Computed values

crystal, symmetry, method, ΔEf [eV per atom]
Y3RhIn2Al3, P-62m, DFT (LDA), -0.72
Fe2SnGe, No. 123, DFT-PBEsol, 0.12